DFT results

rev-vdW-DF2 run on cubic IrSb₂ (#225) finished: electronic DOS in a window of about ±0.2 eV centered on the Fermi energy = 0.469 states/eV per atom, mean carrier speed at the Fermi energy = 7.211 10⁵ m/s